Calculated properties

1. H-covered Si(001)-(2×1) with rebonded SB step edges, apart from the reacting sites, reaction Ga(C2H5)3(g) → Ga(C2H5)2* + C2H5* (dissociative adsorption) at two neighbouring rebonded atoms at a step's foot (bare Si and bare Si), 4.73 nm² surface cell: rev-vdW-DF2//r2SCAN+rVV10 (remark: not checked against measurements) adsorption energy before reaction, E(adsorbed) − E(separated) -1.20 eV, product energy referenced to the separated reactants -3.28 eV